DFT results

crystal  symmetry  system  functional  result
AgPd$_2$Se$_4$  Fd$\bar{3}$m  -  PBEsol  D(E) averaged from about 0.4 eV below to about 0.4 eV above E$_F$ 0.494 states/eV per atom
MgO$_5$SrZn$_3$  Cm  -  rigid-ion Morse (force field)  bulk modulus B$_0$ 106 GPa
Ga$_{11}$Ti$_4$Zn  P4mm  -  r²SCAN  ΔE$_f$ -0.39 eV per atom
MgTi2O4  Fd-3m  Ni substituting for Ti, 25% Ni  r²SCAN  largest single-site spin moment (m$_{max}$) 1.670 μ_B